compound  symmetry  method  shortest O nearest-neighbour distance [Å]  distance from oxygen to the furthest atom in its first coordination sphere [Å]
V3GaO8  Cm  DFT (r2SCAN)  1.648  2.217